First-principles data

At the PBEsol ΔSCF on r2SCAN+rVV10 geometries level, a C atom (in C4H10Al; bonded to 3 H and C; one of 2 alike) of reacted AlEt3 (split into C4H10Al (on O) and C2H5 (on Si)) on dried amorphous SiO2, with strained, exposed Si and 1.4 free OH per nm² (coverage 0.69 per nm²) (remark: not checked against measurements; one small patch, and a learned potential made the glass; the surface is metastable, as it has a lower form; other products may be lower) shows a shift in carbon 1s binding energy from that of carbon bonded to 3 H and one C in the gas-phase AlEt3 monomer of -0.29 eV.